Y2Ag2Te (#187) by PBEsol -> theoretical density 6.778 g/cm³, average distance from each atom to its closest neighbor 2.935 Å, lattice parameter a 4.491 Å, unit-cell edge length c 7.309 Å, avg. NN distance at the Ag site (3 neighbors) 2.593 Å
CdHg2ZnS3Se (#6) by HSE06 -> theoretical density 6.256 g/cm³, average distance from each atom to its closest neighbor 2.473 Å, lattice parameter a 6.755 Å, b-axis lattice constant 4.116 Å, unit-cell edge length c 7.200 Å, lattice parameter β (conventional cell) 90.40 degrees
TlRbSe (#216) by HSE06 -> theoretical density 5.090 g/cm³, average distance from each atom to its closest neighbor 3.393 Å, lattice parameter a 7.837 Å, avg. NN distance at the Tl site (4 neighbors) 3.393 Å
TiPtSi (P63mc) by r²SCAN -> theoretical density 9.770 g/cm³, average distance from each atom to its closest neighbor 2.514 Å, lattice parameter a 4.119 Å, unit-cell edge length c 6.271 Å, shortest Pt–X distance (X any atom) 2.460 Å
Zn3HgSe4 (#215) by r²SCAN -> theoretical density 6.083 g/cm³, average distance from each atom to its closest neighbor 2.489 Å, lattice parameter a 5.794 Å, average distance between Zn and its 4 nearest neighbours 2.468 Å, average distance between Hg and its 4 nearest neighbours 2.642 Å
Sr2IrRhN2 (Pmmm) by r²SCAN -> theoretical density 7.466 g/cm³, average distance from each atom to its closest neighbor 2.155 Å, lattice parameter a 3.745 Å, b-axis lattice constant 3.775 Å, unit-cell edge length c 7.841 Å, avg. NN distance at the Rh site (2 neighbors) 1.888 Å
Sc2YAl2N5 (#166) by r²SCAN -> theoretical density 4.675 g/cm³, average distance from each atom to its closest neighbor 2.178 Å, lattice parameter a 3.132 Å, unit-cell edge length c 38.00 Å, avg. NN distance at the Y site (6 neighbors) 2.335 Å
In2AlGa3P6 (P1) by r²SCAN -> theoretical density 4.101 g/cm³, average distance from each atom to its closest neighbor 2.389 Å, lattice parameter a 6.851 Å, b-axis lattice constant 6.859 Å, unit-cell edge length c 6.868 Å, average distance between Al and its 4 nearest neighbours 2.372 Å
MgZn2CdTe4 (#6) by HSE06 -> theoretical density 5.098 g/cm³, average distance from each atom to its closest neighbor 2.698 Å, lattice parameter a 6.326 Å, b-axis lattice constant 4.462 Å, unit-cell edge length c 8.977 Å, lattice parameter β (conventional cell) 90.03 degrees
Au2Sn (#140) by PBEsol -> theoretical density 13.60 g/cm³, average distance from each atom to its closest neighbor 2.788 Å, lattice parameter a 5.462 Å, unit-cell edge length c 8.393 Å, avg. NN distance at the Sn site (8 neighbors) 2.907 Å
WMoRhPt (Pmmm) by r²SCAN -> theoretical density 16.07 g/cm³, average distance from each atom to its closest neighbor 2.721 Å, lattice parameter a 3.845 Å, b-axis lattice constant 3.850 Å, unit-cell edge length c 4.033 Å, avg. NN distance at the Rh site (12 neighbors) 2.765 Å
SnAs (#12) by r²SCAN+rVV10 -> theoretical density 5.768 g/cm³, average distance from each atom to its closest neighbor 2.648 Å, lattice parameter a 16.49 Å, b-axis lattice constant 4.073 Å, unit-cell edge length c 10.06 Å, lattice parameter β (conventional cell) 98.22 degrees
SrBaTi2N4 (#99) by r²SCAN -> theoretical density 5.111 g/cm³, average distance from each atom to its closest neighbor 2.119 Å, lattice parameter a 3.938 Å, unit-cell edge length c 7.891 Å, avg. NN distance at the Ba site (5 neighbors) 2.780 Å
CaCu (#221) by r²SCAN -> theoretical density 3.904 g/cm³, average distance from each atom to its closest neighbor 3.059 Å, lattice parameter a 3.532 Å, avg. NN distance at the Cu site (8 neighbors) 3.059 Å [lab value: CaCu (α, Pnma): density = 3.52 g/cm³ (X-ray diffraction)]
Ti3MoCo2 (#42) by r²SCAN -> theoretical density 6.975 g/cm³, average distance from each atom to its closest neighbor 2.500 Å, lattice parameter a 4.955 Å, b-axis lattice constant 8.536 Å, unit-cell edge length c 8.047 Å, avg. NN distance at the Ti site (15 neighbors) 2.896 Å
Ru2ZrGe (#123) by r²SCAN -> theoretical density 9.981 g/cm³, average distance from each atom to its closest neighbor 2.707 Å, average distance between Ge and its 8 nearest neighbours 2.707 Å, average distance between Zr and its 8 nearest neighbours 2.707 Å